At the r2SCAN meta-GGA level, RhIrSi [F-43m] shows a shear modulus of elasticity of 59.2 GPa, a tensile modulus of 165 GPa, a Poisson's ratio ν of 0.39, a theoretical density of 12.3 g/cm3, a bulk modulus B of 250 GPa and an A_U of 4.3. At the r2SCAN meta-GGA level, CsH3Se2O8 [P21/c] shows a shear modulus of elasticity of 6.5 GPa, a tensile modulus of 17.0 GPa, a Poisson's ratio ν of 0.30, a theoretical density of 3.28 g/cm3, a bulk modulus B of 13.9 GPa and an A_U of 1.2. According to r2SCAN meta-GGA, tetragonal Ca2Ge4Pd3Zn [P-4m2, No. 115] has a shear modulus of elasticity of 26.2 GPa, a tensile modulus of 71.9 GPa, a Poisson's ratio ν of 0.37, a theoretical density of 6.67 g/cm3, a bulk modulus B of 91.2 GPa and an A_U of 0.46. At the r2SCAN meta-GGA level, tetragonal AgHfPdZr [P4mm, No. 99] shows a shear modulus of elasticity of 57.4 GPa, a tensile modulus of 150 GPa, a Poisson's ratio ν of 0.31, a theoretical density of 10.6 g/cm3, a bulk modulus B of 130 GPa and an A_U of 0.81.